Calculated properties

Formula; Symmetry; System; Method; E_strained − E_unstrained [meV/atom]; Mean biaxial stress (tension positive) [GPa]
LiF; Fm-3m; +1% biaxial strain in (001), no Poisson relaxation; PET-OMAD-S (machine-learned potential); 0.877; 1.613